DFT results

α-cristobalite SiO2(101) with 4.9 single silanols per nm², reaction O-H* + Mn(MeCp)(CO)3 → O-Mn(CO)3* + MeCpH (first ligand exchange), 1.63 nm² cell by r2SCAN+rVV10 → zero-point energy correction to the activation energy from the adsorbed state -0.16 eV, change in the transition-state energy on including ZPE, versus separated reactants -0.15 eV, change in the pre-reaction adsorption energy on including ZPE 0.01 eV, ZPE(separated products) − ZPE(separated reactants) -0.09 eV